Relaxed structures from a DFT study of HfCp(NMe2)3 adsorbed on hydroxylated wurtzite ZnO(0001), with 5.6 bridging OH per nm²

They can include metastable forms and reference structures, such as a clean host or a free molecule. Learned potentials proposed many of the starting structures, and made any amorphous part.

A slab (C11H35HfN3O54Zn48), relaxed in r2SCAN+rVV10 with the first 54 atoms held:
152
Lattice="11.174 0 0 -5.587 9.677 0 0 0 36" pbc="T T F"
H 0.863 1.576 5
H 6.45 1.576 5
H 0.863 4.802 5
H 6.45 4.801 5
H 0.863 8.027 5
H 6.45 8.027 5
O 0.86 1.577 5.964
O 6.447 1.577 5.964
O 3.672 3.197 5.997
O 9.259 3.197 5.997
O 0.86 4.803 5.964
O 6.447 4.803 5.964
O -1.915 6.423 5.997
O 3.672 6.423 5.997
O 0.86 8.028 5.964
O 6.447 8.029 5.964
O -1.915 9.648 5.997
O 3.672 9.649 5.997
Zn 4.475 1.585 6.592
Zn 10.062 1.585 6.592
Zn 1.898 3.19 6.626
Zn 7.486 3.19 6.626
Zn -1.112 4.81 6.592
Zn 4.475 4.81 6.592
Zn -3.688 6.416 6.626
Zn 1.899 6.416 6.626
Zn -1.112 8.036 6.592
Zn 4.475 8.036 6.592
Zn -3.688 9.642 6.626
Zn 1.898 9.642 6.626
O 4.606 1.587 8.586
O 10.193 1.587 8.586
O 1.752 3.179 8.559
O 7.339 3.179 8.559
O -0.981 4.812 8.586
O 4.606 4.812 8.586
O 1.752 6.405 8.559
O 7.339 6.405 8.559
O -0.981 8.038 8.586
O 4.606 8.038 8.586
O -3.836 9.63 8.559
O 1.752 9.63 8.559
Zn 3.638 3.2 9.166
Zn 9.225 3.2 9.166
Zn -1.949 6.425 9.166
Zn 3.638 6.425 9.166
Zn -1.949 9.651 9.166
Zn 3.638 9.651 9.166
Zn 0.864 1.565 9.272
Zn 6.451 1.565 9.272
Zn 0.864 4.791 9.272
Zn 6.451 4.79 9.272
Zn 0.864 8.016 9.272
Zn 6.451 8.016 9.272
O 9.176 0.012 11.128
O 3.591 3.222 11.137
O 9.208 3.16 11.124
O -1.99 6.379 11.136
O 3.614 6.449 11.125
O -2.019 9.637 11.137
O 0.906 1.571 11.231
O 6.423 1.555 11.208
O 0.882 4.83 11.235
O 6.461 4.783 11.234
O 0.868 8.042 11.214
O 6.484 8.005 11.242
Zn 4.524 1.583 11.704
Zn -1.029 4.767 11.727
Zn 4.547 4.832 11.717
Zn -1.043 8.021 11.678
Zn 4.556 8.079 11.687
Zn 10.182 1.577 11.778
Zn 7.387 3.138 11.863
Zn 1.775 3.2 11.932
Zn 7.383 6.383 11.926
Zn 1.806 6.457 11.904
Zn 1.778 9.649 11.932
Zn -3.82 9.634 11.973
O 4.428 1.599 13.637
O -1.107 7.968 13.6
O 4.552 8.18 13.603
O -0.895 1.587 13.708
O -1.037 4.683 13.671
O 4.538 4.912 13.669
O 7.386 3.067 13.822
O 1.779 3.303 13.921
O 1.858 6.542 13.895
O 1.748 9.669 13.9
O 7.391 6.293 13.977
O -3.844 9.572 14.004
Zn 3.701 3.265 14.33
Zn -1.844 6.331 14.34
Zn -1.913 9.6 14.323
Zn 9.227 0.071 14.39
Zn 9.26 3.102 14.43
Zn 6.352 4.635 14.369
Zn 0.778 4.957 14.381
Zn 3.754 6.566 14.362
Zn 6.312 7.924 14.429
Zn 6.214 1.546 14.544
Zn 0.658 8.065 14.552
Zn 0.797 1.617 14.675
O 5.373 3.261 15.64
O -0.229 6.339 15.641
O -0.355 9.566 15.634
O 5.089 7.052 15.848
O 9.837 0.085 16.248
O 9.53 2.786 16.32
H 2.41 3.553 16.311
H 3.171 1.39 16.352
H 4.497 8.838 16.414
H 5.376 6.445 16.538
N 1.118 1.88 16.642
H 5.351 3.257 16.603
H -0.314 6.189 16.589
H -0.432 9.557 16.592
H 2.111 0.009 16.706
H 0.702 3.949 16.68
H 7.426 0.603 16.758
H 8.678 2.849 16.817
C 2.293 1.06 16.94
C 1.521 3.261 16.907
H 6.13 1.453 17.637
C 7.119 0.97 17.74
H -1.777 4.498 17.777
Hf 10.22 1.462 17.925
H 2.597 1.128 17.994
H 1.791 3.411 17.958
H -4.659 8.504 18.017
H 3.902 7.968 18.24
N 8.093 1.881 18.276
H -0.282 5.28 18.349
H 6.952 0.074 18.379
C -1.087 4.562 18.615
C 5.829 8.984 18.697
C 4.458 8.683 18.829
N -0.534 3.274 18.975
H 6.669 3.011 19.353
C 7.597 2.435 19.515
H -1.614 5.026 19.465
C 0.556 0.321 19.633
H 1.536 0.735 19.812
C 3.921 9.513 19.829
H 1.046 4.34 19.89
H 8.337 3.094 19.967
C 0.332 3.528 20.11
H 2.891 9.531 20.15
C 10.546 0.642 20.335
H 7.342 1.659 20.261
H 0.918 2.66 20.398
H -0.237 3.861 20.995
H -0.735 1.38 21.112

A slab (C11H35HfN3O54Zn48), relaxed in r2SCAN+rVV10 with the first 54 atoms held:
152
Lattice="11.174 0 0 -5.587 9.677 0 0 0 36" pbc="T T F"
H 0.863 1.576 5
H 6.45 1.576 5
H 0.863 4.802 5
H 6.45 4.801 5
H 0.863 8.027 5
H 6.45 8.027 5
O 0.86 1.577 5.964
O 6.447 1.577 5.964
O 3.672 3.197 5.997
O 9.259 3.197 5.997
O 0.86 4.803 5.964
O 6.447 4.803 5.964
O -1.915 6.423 5.997
O 3.672 6.423 5.997
O 0.86 8.028 5.964
O 6.447 8.029 5.964
O -1.915 9.648 5.997
O 3.672 9.649 5.997
Zn 4.475 1.585 6.592
Zn 10.062 1.585 6.592
Zn 1.898 3.19 6.626
Zn 7.486 3.19 6.626
Zn -1.112 4.81 6.592
Zn 4.475 4.81 6.592
Zn -3.688 6.416 6.626
Zn 1.899 6.416 6.626
Zn -1.112 8.036 6.592
Zn 4.475 8.036 6.592
Zn -3.688 9.642 6.626
Zn 1.898 9.642 6.626
O 4.606 1.587 8.586
O 10.193 1.587 8.586
O 1.752 3.179 8.559
O 7.339 3.179 8.559
O -0.981 4.812 8.586
O 4.606 4.812 8.586
O 1.752 6.405 8.559
O 7.339 6.405 8.559
O -0.981 8.038 8.586
O 4.606 8.038 8.586
O -3.836 9.63 8.559
O 1.752 9.63 8.559
Zn 3.638 3.2 9.166
Zn 9.225 3.2 9.166
Zn -1.949 6.425 9.166
Zn 3.638 6.425 9.166
Zn -1.949 9.651 9.166
Zn 3.638 9.651 9.166
Zn 0.864 1.565 9.272
Zn 6.451 1.565 9.272
Zn 0.864 4.791 9.272
Zn 6.451 4.79 9.272
Zn 0.864 8.016 9.272
Zn 6.451 8.016 9.272
O 3.617 0.01 11.123
O 3.612 3.154 11.12
O 9.169 3.209 11.141
O -1.996 6.44 11.129
O 3.588 6.397 11.128
O 3.574 9.626 11.144
O 0.821 1.569 11.2
O 6.503 1.574 11.239
O 0.861 4.795 11.228
O 6.489 4.826 11.234
O 0.904 8.006 11.238
O 6.449 8.044 11.23
Zn 10.101 1.577 11.73
Zn -1.051 4.821 11.717
Zn 4.562 4.782 11.663
Zn 4.534 8.017 11.716
Zn -1.022 8.057 11.665
Zn 4.608 1.584 11.778
Zn 1.794 -0.001 11.874
Zn 1.782 3.152 11.854
Zn 1.794 6.381 11.94
Zn 7.379 6.454 11.929
Zn 7.366 3.2 11.966
Zn 1.775 9.63 11.983
O 4.559 4.716 13.578
O -1.029 8.113 13.58
O 4.701 1.599 13.717
O 10 1.57 13.659
O -1.087 4.884 13.661
O 4.495 7.94 13.659
O 1.816 0.062 13.834
O 1.776 3.089 13.807
O 7.354 3.296 13.977
O 1.8 6.281 13.979
O 7.384 6.563 13.964
O 1.753 9.55 14.012
Zn 3.696 0.025 14.328
Zn 3.651 3.145 14.309
Zn 9.277 3.237 14.378
Zn 0.729 4.644 14.403
Zn 6.326 4.934 14.412
Zn 3.736 6.298 14.379
Zn -1.862 6.528 14.37
Zn 0.721 7.903 14.445
Zn 6.312 8.195 14.406
Zn 3.678 9.584 14.39
Zn 0.629 1.569 14.588
Zn 6.407 1.591 14.701
O -0.257 3.276 15.635
O 5.309 9.543 15.621
O 5.099 5.818 15.827
O -0.517 6.967 15.829
O 4.516 0.014 16.119
H 2.449 1.578 16.147
O 4.164 3.21 16.195
H 4.521 4.109 16.328
H -0.999 8.754 16.372
H -0.135 3.119 16.583
H 8.337 3.055 16.582
H -0.286 6.384 16.559
H 5.345 6.364 16.581
H 5.49 9.614 16.575
H 8.538 0.696 16.718
N 6.668 1.727 16.704
H 6.751 3.84 16.826
H 1.508 9.337 16.809
C 7.519 0.612 17.136
C 7.354 2.965 17.083
C 2.14 1.417 17.177
H -3.493 8.859 17.351
Hf 4.55 1.617 17.612
C 1.754 0.145 17.715
H 1.628 3.49 17.864
C 1.514 2.421 17.991
H 0.136 8.303 18.054
H 7.629 0.58 18.228
H 7.551 3.003 18.16
H 3.653 4.602 18.178
C 0.949 0.373 18.824
H 5.152 5.214 18.912
C 0.807 1.777 18.998
N 4.886 3.112 19.019
C 4.351 4.457 19.002
H -1.26 7.758 19.001
C -0.421 8.474 18.976
N 4.705 0.163 19.078
H -5.023 9.293 19.495
H 0.288 2.258 19.816
H 0.244 8.21 19.813
H 3.813 4.684 19.936
H 6.577 3.724 20.135
H 6.214 1.985 20.198
C 5.765 2.979 20.165
C 4.041 0.335 20.36
H 3.623 1.338 20.451
H -2.378 9.3 20.466
H 5.228 3.142 21.112
H 4.731 0.165 21.201

A slab (C11H35HfN3O54Zn48), relaxed in r2SCAN+rVV10 with the first 54 atoms held:
152
Lattice="11.174 0 0 -5.587 9.677 0 0 0 36" pbc="T T F"
H 0.863 1.576 5
H 6.45 1.576 5
H 0.863 4.802 5
H 6.45 4.801 5
H 0.863 8.027 5
H 6.45 8.027 5
O 0.86 1.577 5.964
O 6.447 1.577 5.964
O 3.672 3.197 5.997
O 9.259 3.197 5.997
O 0.86 4.803 5.964
O 6.447 4.803 5.964
O -1.915 6.423 5.997
O 3.672 6.423 5.997
O 0.86 8.028 5.964
O 6.447 8.029 5.964
O -1.915 9.648 5.997
O 3.672 9.649 5.997
Zn 4.475 1.585 6.592
Zn 10.062 1.585 6.592
Zn 1.898 3.19 6.626
Zn 7.486 3.19 6.626
Zn -1.112 4.81 6.592
Zn 4.475 4.81 6.592
Zn -3.688 6.416 6.626
Zn 1.899 6.416 6.626
Zn -1.112 8.036 6.592
Zn 4.475 8.036 6.592
Zn -3.688 9.642 6.626
Zn 1.898 9.642 6.626
O 4.606 1.587 8.586
O 10.193 1.587 8.586
O 1.752 3.179 8.559
O 7.339 3.179 8.559
O -0.981 4.812 8.586
O 4.606 4.812 8.586
O 1.752 6.405 8.559
O 7.339 6.405 8.559
O -0.981 8.038 8.586
O 4.606 8.038 8.586
O -3.836 9.63 8.559
O 1.752 9.63 8.559
Zn 3.638 3.2 9.166
Zn 9.225 3.2 9.166
Zn -1.949 6.425 9.166
Zn 3.638 6.425 9.166
Zn -1.949 9.651 9.166
Zn 3.638 9.651 9.166
Zn 0.864 1.565 9.272
Zn 6.451 1.565 9.272
Zn 0.864 4.791 9.272
Zn 6.451 4.79 9.272
Zn 0.864 8.016 9.272
Zn 6.451 8.016 9.272
O 3.581 3.235 11.146
O -1.949 6.411 11.128
O 3.62 6.45 11.113
O 3.62 9.665 11.143
O 6.408 1.632 11.194
O 9.186 3.118 11.151
O 0.887 4.792 11.213
O 6.44 4.801 11.223
O 0.866 8.05 11.199
O 6.503 8.021 11.233
O -1.995 9.624 11.156
O 0.873 1.556 11.264
Zn 4.515 1.596 11.703
Zn -1.033 4.76 11.652
Zn 4.585 8.043 11.702
Zn 7.344 0.018 11.804
Zn 4.54 4.846 11.771
Zn 1.8 6.437 11.85
Zn -1.014 8.025 11.768
Zn 10.167 1.552 11.863
Zn 1.774 3.181 11.944
Zn 7.358 3.198 11.929
Zn 7.407 6.38 11.882
Zn -3.795 9.632 11.987
O 4.407 1.622 13.634
O -1.031 4.663 13.573
O 4.65 8.097 13.633
O 7.284 0.165 13.736
O 4.464 4.955 13.711
O -0.958 7.983 13.722
O 1.776 6.466 13.79
O 10.184 1.455 13.874
O 7.341 3.22 13.902
O 7.504 6.31 13.858
O 1.74 3.22 13.96
O -3.775 9.57 14.032
Zn 9.224 3.113 14.335
Zn 3.684 3.288 14.323
Zn 0.763 4.91 14.3
Zn -1.781 6.322 14.313
Zn 3.528 9.539 14.268
Zn 6.435 7.874 14.39
Zn -1.825 9.61 14.372
Zn 6.196 1.661 14.518
Zn 3.667 6.599 14.504
Zn 0.891 8.17 14.523
Zn 6.266 4.833 14.589
Zn 0.807 1.57 14.715
O 2.693 8.1 15.623
O 5.348 0.018 15.701
O 5.322 3.258 15.684
O 5.549 6.548 15.718
O -0.449 5.853 15.798
O -1.117 3.362 16.14
H -0.947 4.348 16.164
H 2.983 2.492 16.363
H -0.229 6.412 16.549
H 7.889 1.013 16.635
H 5.244 3.271 16.642
H 2.74 8.229 16.574
H 5.256 0.092 16.656
N 1.049 1.669 16.742
H 1.699 3.692 16.652
H 8.142 4.547 16.683
H 5.613 6.566 16.678
H 2.626 0.232 16.761
C 2.067 2.703 16.945
H 4.557 9.238 16.876
H -4.568 9.243 17.064
C 1.654 0.435 17.246
C 8.468 0.875 17.539
C 9.652 0.105 17.668
C 8.054 4.806 17.74
H -3.13 5.908 17.814
Hf -0.892 2.529 17.999
H 2.376 2.753 17.997
H 7.05 4.468 18.077
H 1.852 0.496 18.327
N -2.061 4.223 18.526
H 0.554 4.939 18.565
C 8.175 1.436 18.805
C 10.086 0.193 19.008
H 7.35 2.095 19.031
C 0.935 4.409 19.442
H 2.035 4.437 19.405
H 5.378 9.396 19.416
N 0.429 3.048 19.494
C 9.172 1.013 19.711
C -2.306 4.546 19.915
H -2.331 5.636 20.08
H 7.889 4.162 20.265
H 0.626 4.984 20.329
H 2.062 2.33 20.63
H -1.536 4.122 20.56
H 0.588 1.361 20.741
C 0.962 2.38 20.657
H 9.239 1.295 20.751
H 0.697 2.915 21.585

A slab (C11H35HfN3O54Zn48), relaxed in r2SCAN+rVV10 with the first 54 atoms held:
152
Lattice="11.174 0 0 -5.587 9.677 0 0 0 36" pbc="T T F"
H 0.863 1.576 5
H 6.45 1.576 5
H 0.863 4.802 5
H 6.45 4.801 5
H 0.863 8.027 5
H 6.45 8.027 5
O 0.86 1.577 5.964
O 6.447 1.577 5.964
O 3.672 3.197 5.997
O 9.259 3.197 5.997
O 0.86 4.803 5.964
O 6.447 4.803 5.964
O -1.915 6.423 5.997
O 3.672 6.423 5.997
O 0.86 8.028 5.964
O 6.447 8.029 5.964
O -1.915 9.648 5.997
O 3.672 9.649 5.997
Zn 4.475 1.585 6.592
Zn 10.062 1.585 6.592
Zn 1.898 3.19 6.626
Zn 7.486 3.19 6.626
Zn -1.112 4.81 6.592
Zn 4.475 4.81 6.592
Zn -3.688 6.416 6.626
Zn 1.899 6.416 6.626
Zn -1.112 8.036 6.592
Zn 4.475 8.036 6.592
Zn -3.688 9.642 6.626
Zn 1.898 9.642 6.626
O 4.606 1.587 8.586
O 10.193 1.587 8.586
O 1.752 3.179 8.559
O 7.339 3.179 8.559
O -0.981 4.812 8.586
O 4.606 4.812 8.586
O 1.752 6.405 8.559
O 7.339 6.405 8.559
O -0.981 8.038 8.586
O 4.606 8.038 8.586
O -3.836 9.63 8.559
O 1.752 9.63 8.559
Zn 3.638 3.2 9.166
Zn 9.225 3.2 9.166
Zn -1.949 6.425 9.166
Zn 3.638 6.425 9.166
Zn -1.949 9.651 9.166
Zn 3.638 9.651 9.166
Zn 0.864 1.565 9.272
Zn 6.451 1.565 9.272
Zn 0.864 4.791 9.272
Zn 6.451 4.79 9.272
Zn 0.864 8.016 9.272
Zn 6.451 8.016 9.272
O 3.606 3.157 11.114
O 9.177 3.184 11.144
O 3.585 6.381 11.109
O -1.998 9.646 11.125
O 3.61 9.623 11.119
O 0.853 1.6 11.233
O 6.479 1.576 11.239
O 0.857 4.81 11.217
O 6.497 4.83 11.233
O -1.977 6.461 11.159
O 0.843 8.009 11.239
O 6.482 8.044 11.223
Zn 4.559 1.554 11.741
Zn 10.121 1.562 11.734
Zn -1.048 4.816 11.707
Zn 4.566 4.777 11.663
Zn 4.56 7.993 11.658
Zn -1.049 8.081 11.817
Zn 1.8 3.218 11.889
Zn 7.367 3.202 11.938
Zn 1.789 6.404 11.923
Zn 7.388 6.451 11.944
Zn 1.798 9.61 11.89
Zn -3.793 9.672 11.924
O 4.575 4.663 13.57
O -1.122 4.816 13.64
O 4.555 7.859 13.564
O 4.578 1.507 13.665
O 10.049 1.493 13.687
O -1.096 8.182 13.783
O 1.72 0.071 13.9
O 1.816 3.268 13.87
O 1.824 6.368 13.905
O 1.849 9.523 13.864
O 7.346 3.23 13.971
O 7.389 6.516 13.992
Zn 3.725 6.269 14.348
Zn 6.397 1.548 14.401
Zn 0.706 1.72 14.363
Zn 3.711 3.108 14.359
Zn 9.275 3.172 14.376
Zn 6.301 4.911 14.448
Zn -1.853 6.474 14.373
Zn 6.29 8.146 14.43
Zn 3.731 9.465 14.361
Zn 0.744 7.971 14.467
Zn 0.665 4.817 14.553
Zn 3.644 0.092 14.652
O -0.264 3.156 15.649
O -0.224 6.418 15.669
O 4.999 5.797 15.842
O 4.952 8.891 15.848
O 5.994 0.488 16.022
O 4.681 2.979 16.106
H 6.906 0.35 16.306
H 1.277 0.596 16.26
H 2.161 2.14 16.434
H 4.698 3.907 16.396
H 5.211 6.558 16.398
H 6.822 4.057 16.514
N 3.356 0.419 16.643
H -0.364 3.097 16.604
H -0.289 6.41 16.628
H 5.133 9.435 16.62
H -3.204 8.185 16.674
C 2.086 1.114 16.801
H 8.565 3.811 16.768
H -1.472 8.194 17.116
C 7.562 3.699 17.232
C -2.405 8.751 17.199
H 1.026 7.78 17.537
N 7.293 2.344 17.634
H 2.121 9.172 17.606
Hf 5.24 1.583 17.747
H 1.758 1.161 17.85
H 7.552 4.415 18.081
H 9.306 1.922 18.161
C 1.371 8.615 18.176
H 2.538 3.295 18.253
H -2.694 8.776 18.259
H 4.757 4.765 18.373
C 8.296 1.981 18.614
N 0.291 9.445 18.669
C 3.412 3.058 18.836
C 4.576 3.846 18.914
H 1.924 8.155 19.01
H 8.076 1.02 19.078
H 8.379 2.724 19.429
H -0.631 7.693 19.418
C 3.595 1.92 19.657
C -0.332 8.704 19.748
H 2.865 1.145 19.841
C 5.478 3.207 19.787
H 6.467 3.555 20.042
H -1.232 9.189 20.12
C 4.876 2.026 20.253
H 0.353 8.557 20.6
H 5.325 1.325 20.936

The free adsorbate (C11H23HfN3), relaxed in r2SCAN+rVV10:
38
C11H23HfN3
Hf -0.261 -0.024 -0.17
C -2.741 0.558 -0.359
C -2.135 1.042 -1.546
C -1.671 -0.068 -2.285
C -1.974 -1.237 -1.55
C -2.642 -0.849 -0.362
H -3.182 1.161 0.42
H -2.042 2.077 -1.84
H -1.152 -0.029 -3.231
H -1.741 -2.252 -1.838
H -2.996 -1.515 0.41
C 1.034 1.69 1.893
N -0.032 1.701 0.901
C -0.717 2.973 0.937
H 1.77 2.484 1.696
H 0.641 1.854 2.907
H 1.563 0.734 1.89
H -1.527 3.01 0.212
H -1.143 3.172 1.933
H -0.031 3.804 0.715
C 1.572 -1.137 -2.378
N 1.394 -0.13 -1.355
C 2.494 0.813 -1.364
H 0.755 -1.863 -2.366
H 1.617 -0.697 -3.386
H 2.507 -1.698 -2.229
H 2.587 1.316 -2.339
H 2.35 1.582 -0.604
H 3.453 0.312 -1.167
C 1.162 -2.503 1.172
N 0.158 -1.465 1.218
C -0.676 -1.59 2.394
H 0.715 -3.509 1.136
H 1.797 -2.381 0.294
H 1.809 -2.474 2.063
H -1.406 -0.776 2.445
H -0.077 -1.546 3.316
H -1.233 -2.541 2.414
